{"formula": "amorphous In-Zn-O with In:Zn = 2:1", "case": "H atom (of a hydroxyl; nearest O at 0.993 and 1.74 Å; its O has In at 2.23 Å (which has 5 O), In at 2.25 Å (5 O), In at 2.29 Å (6 O)) at interstitial H (charge +1; as a hydroxyl; nearest metals Zn at 2.3 Å, In at 2.6 Å, In at 2.7 Å, In at 2.8 Å and In at 3.0 Å)", "xc": "LAK on r²SCAN geometries", "remark": "such values missed their lab check, which had only other elements; a learned potential made the glass", "²H quadrupole coupling C_Q (eQV_zz/h) [MHz]": 0.208, "EFG asymmetry parameter η": 0.06}
{"formula": "amorphous Ga2O3", "case": "H atom (of a hydroxyl; nearest O at 1.011 and 1.47 Å; its O has Ga at 1.99 Å (which has 5 O), Ga at 2.04 Å (5 O), Ga at 2.04 Å (5 O)) at interstitial H (charge -1; as a hydroxyl; nearest metals Ga at 2.4 Å, Ga at 2.5 Å, Ga at 2.6 Å, Ga at 2.6 Å and Ga at 2.9 Å)", "xc": "DFT (r2SCAN)", "remark": "such values missed their lab check, which had only other elements; a learned potential made the glass; metals trap two of the electrons; includes a lasting rearrangement of the glass", "²H quadrupole coupling C_Q (eQV_zz/h) [MHz]": 0.163, "EFG asymmetry parameter η": 0.09}
{"formula": "amorphous Ga-Zn-O with Ga:Zn = 1:5", "case": "H atom (neighbours Zn at 1.61 Å (which has 3 O), Zn at 1.67 Å (3 O); nearest O at 2.75 and 2.76 Å) at interstitial H (charge -1; as H on metal; nearest metals Zn at 1.6 Å, Zn at 1.7 Å, Ga at 3.3 Å, Zn at 3.4 Å and Zn at 3.5 Å)", "xc": "LAK on r²SCAN geometries", "remark": "such values missed their lab check, which had only other elements; a learned potential made the glass; usually not the lowest form at this charge; includes a lasting rearrangement of the glass", "²H quadrupole coupling C_Q (eQV_zz/h) [MHz]": 0.070, "EFG asymmetry parameter η": 0.49}
{"formula": "amorphous multicomponent oxide with In, Ga and Zn cations in a mole ratio of 1:3:6", "case": "H atom (of a hydroxyl; nearest O at 0.988 and 1.68 Å; its O has Zn at 1.94 Å (which has 5 O), In at 2.19 Å (4 O), Ga at 2.32 Å (5 O)) at interstitial H (charge -1; as a hydroxyl; nearest metals Zn at 2.4 Å, Zn at 2.4 Å, Ga at 2.6 Å, In at 2.7 Å and Ga at 3.0 Å)", "xc": "HSE06 on r²SCAN geometries", "remark": "such values missed their lab check, which had only other elements; a learned potential made the glass; metals trap two of the electrons, and in HSE06 such forms are almost never as stable as charge +1; includes a lasting rearrangement of the glass", "²H quadrupole coupling C_Q (eQV_zz/h) [MHz]": 0.216, "EFG asymmetry parameter η": 0.04}